Calculated properties

crystal  symmetry  experiment  functional  remark  result
cubic PrHg(100)/monoclinic Cu2SiS3(010) stack  -  -  r2SCAN+rVV10  this method failed a lab check: work of separation  work per unit area to separate the interface into two free surfaces 2.37 J m⁻²
rhombohedral CrGeTe3(0001)/hexagonal InGaO3(0001)  -  -  r2SCAN+rVV10 with HSE06 band edges  -  valence band offset of CrGeTe3 with respect to InGaO3 2.74 eV
Hf2ZnN  P63/mmc  -  DFT (r2SCAN)  -  volume 15.5 Å3/atom
tetragonal CaCrO4(101)/hexagonal Ca5P3O12F(10-11) stack  -  -  r2SCAN+rVV10  -  work per unit area to separate the interface into two free surfaces 0.928 J m⁻²; minimum interfacial distance 2.30 Å; interfacial dipole energy -1.09 eV
BeGeAs2  I-42d  -  r2SCAN+rVV10  -  magnetization M 0.00 μB/atom
cubic Pt(100)/trigonal Hf2N2S(01-11) stack, fit 3  -  -  r2SCAN+rVV10  -  minimum interfacial distance 1.99 Å; interfacial dipole energy 1.20 eV
tetragonal NbP(103)/cubic RbF(100) stack  -  -  r2SCAN+rVV10  -  minimum interfacial distance 2.05 Å; interfacial dipole energy 2.46 eV
CdSSe (Se fraction 0.5625)/InGaSb (In fraction 0.125) interface on a (110) InAs substrate  -  -  HSE06 + spin-orbit coupling  this method failed a lab check: barrier for electrons  conduction band offset of In0.125Ga0.875Sb with respect to CdS0.4375Se0.5625 0.643 eV
monolayer MoSe2 on Cd(10-10)  -  -  r2SCAN+rVV10  -  sheet-induced vacuum level shift 0.205 eV
cubic HoAs(100)/tetragonal ZnGeAs2(100) stack  -  -  r2SCAN+rVV10  this method failed a lab check: work of separation  work per unit area to separate the interface into two free surfaces 1.13 J m⁻²
orthorhombic BaZnOS(110)/TiO2(110) [P4_2/mnm]  -  -  r2SCAN+rVV10 with HSE06 band edges  -  valence band offset of BaZnOS with respect to TiO2 1.00 eV; conduction band offset of BaZnOS with respect to TiO2 1.01 eV
Ni8SiP2  Immm  -  DFT (r2SCAN)  -  crystal density 7.90 g/cc; signed distance to the hull of all other phases (positive above) 57 meV/atom; cohesive energy per atom 4.84 eV/atom; DOS at EF 0.55 per eV per atom
Pt2Si contact to Si(100)  -  Pt2Si on Si: Schottky barrier for electrons = 0.78 eV (n-type Si)  r2SCAN with HSE06 band edges  this method failed a lab check: a barrier's change on adding atoms  φBn 0.571 eV; φBp 0.548 eV
cubic Rh(111)/orthorhombic Cu2GeTe3(101) stack  -  -  r2SCAN+rVV10  -  work per unit area to separate the interface into two free surfaces 2.50 J m⁻²; minimum interfacial distance 2.36 Å; contact potential difference Φ(Rh) − Φ(Cu2GeTe3) 0.541 eV
I4/mcm SrS2(001) on Fm-3m PbSe(100)  -  -  r2SCAN+rVV10  -  work per unit area to separate the interface into two free surfaces 0.649 J m⁻²; minimum interfacial distance 2.28 Å; interfacial dipole energy 2.36 eV
orthorhombic NiB(110)/hexagonal MoN(10-11) stack, fit 3  -  -  r2SCAN+rVV10  -  work per unit area to separate the interface into two free surfaces 3.91 J m⁻²; minimum interfacial distance 2.01 Å; contact potential difference Φ(NiB) − Φ(MoN) 0.607 eV